Computed values

At the ωB97M-V/SMD//B3LYP-D4 level, the first transition state in the aqueous cleavage of the Si-H bond of Si(OH)-H on an edge of a ten-atom cage cut from silicon and capped with H, as on a (100) face (a cluster model of silicon) by water (helped by NH3) (3 further explicit waters, etchant at 1 mol/L, associative path; at this point: Si-O forms and H transfer) shows a WBI of the Si–H bond to the leaving group of 0.85, a charge of the central Si in Knizia's intrinsic atomic orbital scheme of 0.91 e, an IAO atomic charge on the departing H atom of -0.19 e and a forming-bond Si–O Wiberg index of 0.40.

At the DFT-r2SCAN level, fluorine incorporated on the oxygen sublattice next to strontium incorporated on the lanthanum sublattice in hexagonal La<sub>2</sub>O<sub>3</sub> [P-3m1] (defect charge 0, at the O position coordinated by 6 lanthanum atoms at 2.73 Å) (remark: such values missed their lab check) shows an initial-state O 1s BE shift vs. the perfect crystal (avg. of 2 atoms, 2.4 Å from defect center) of -0.17 eV, an initial-state O 1s BE shift vs. the perfect crystal (avg. of 2 atoms, 3.2 Å from defect center) of -0.08 eV, a ΔE<sub>B</sub>(O 1s) w.r.t. perfect bulk (initial-state approx., 1 atom, 3.5 Å from defect center) of -0.17 eV, a ΔE<sub>B</sub>(O 1s) w.r.t. perfect bulk (initial-state approx., 1 atom, 3.6 Å from defect center) of 0.05 eV, a ΔE<sub>B</sub>(O 1s) w.r.t. perfect bulk (initial-state approx., 1 atom, 3.8 Å from defect center) of -0.17 eV and an initial-state O 1s BE shift vs. the perfect crystal (avg. of 2 atoms, 4.1 Å from defect center) of 0.04 eV.

At the DFT-HSE06 level, a Ge dangling bond with three Ge back-bonds in the near-interface region of Ge(001) covered by GeO<sub>2</sub> (0.9 Å into the Ge from interface 1, total charge 0, reaction: Ge• + HCl → Ge-Cl + H) (remark: one path at one site in one model; an end point may not be fully relaxed; may include a change elsewhere in the stack; not checked against measurements) shows an E<sub>IS</sub> − E(DB⁰) − E(HCl, gas) of 0.65 eV, a transition-state energy, E<sub>TS</sub>, with the bare neutral dangling bond and HCl in the gas phase as the energy zero of 2.20 eV, an energy of the final state with respect to the neutral dangling bond plus free HCl of 1.88 eV and a ΔE of reaction, isolated reactants to isolated products of 1.81 eV.

At the HSE06 on r²SCAN geometries level, heavily doped Ge (Fd-3m) with Mn substituting for 1.56% of the host atoms (6.8×10²⁰ cm⁻³) (periodic dopants in the neutral charge state, undoped r2SCAN lattice vectors, spin-orbit effects omitted, bottom of the conduction band taken at L) (remark: not checked against measurements; unreliable, as the coarse k-mesh may polarize the carriers falsely; its carriers are neither clearly free nor bound) shows an energy of the minority-spin conduction band edge relative to the majority-spin edge of -0.016 eV.

According to PBEsol ΔSCF on r²SCAN+rVV10 geometries, an O atom (in C2H5OSb; bonded to C and Sb) of the adsorbed product of the step O-Sb(OEt)2* + H → O-Sb(OEt)* + EtOH (earlier: Sb(OEt)3 binds at O-H and loses OEt as EtOH) on α-cristobalite SiO2(101) with 4.9 single silanols per nm² (coverage 0.61 per nm²) (remark: its lab check passed, but had no case like this; the product may have lower forms; less sure, as electrons probably drifted into a level that the hole pulls down) has a binding energy E<sub>b</sub> of the oxygen 1s level with respect to the vacuum level of the surface without adsorbates (calibrated to one measured line) of 536.91 eV and a XPS chemical shift of O 1s from the substrate component of -1.03 eV.

According to DFT-PBEsol, adsorbed atomic C on the (111) surface of Rh [Fm-3m] (unreconstructed, with the B step (close-packed, with a triangular microfacet), on the vicinal (332) surface with terraces 12.3 Å wide, one C per 8.0 Å of step, with C at the step, in an fcc hollow, bonded to 1 Rh of the step's foot and 2 Rh of the terrace) has a z − z(unrelaxed step edge) of -0.96 Å, a lateral offset from the unrelaxed step edge toward the lower terrace of 2.23 Å and a shortest carbon-rhodium distance of 1.93 Å.

According to PBEsol ΔSCF on r²SCAN+rVV10 geometries, a C atom (in C8H24N4Ta; bonded to 3 H and N; C-N 1.48 Å; one of 6 alike) of reacted Ta(NMe2)5 (split into C8H24N4Ta (on Al and N) and C2H6N (on Al)) on bare AlN(10-10) (coverage 0.59 per nm²) (remark: its lab check passed, but had no case like this; other products may be lower) has a binding energy E<sub>b</sub> of the carbon 1s level with respect to the vacuum level of the surface without adsorbates (calibrated to one measured line) of 291.12 eV.

At the r²SCAN with HSE06 band edges level, a carbon interstitial defect in O<sub>2</sub>Zr [P4<sub>2</sub>/nmc] (best-case growth conditions for incorporation, μ_C = 0 eV with the elemental standard state as zero) (remark: a lower state may be missing; not checked against measurements) shows a formation energy at the VBM for charge state +1 of 2.95 eV and a formation energy at the VBM for charge state -1 of 10.07 eV.